freestanding ZrO2 membrane with (101) faces and 6 cation layers, derived from the tetragonal P42/nmc polymorph, indexing cell 3.6 × 3.6 × 5.2 Å, adsorbates: none, defects per 45 Å² cell: 2 Lu_Zr and 1 V_O, dopant location: middle layers by r²SCAN+rVV10 (remark: not checked against measurements; the doped film is only metastable) => average ECN of Lu 7.3, average Lu bond length 2.274 Å, ⟨q_Bader⟩ of Lu 2.16 e, closest Lu···Lu contact distance 3.51 Å, minimum Lu–oxygen vacancy separation 4.05 Å, average change in bond vectors far from the dopants 0.12 Å